Formula; Symmetry; Theory; Result
Pt4Cu3; R3; WC; N(E) within ~0.2 eV of E_F 0.815 states/eV per atom
C22H12O2; P1; rVV10; m_e* 1.59 m_e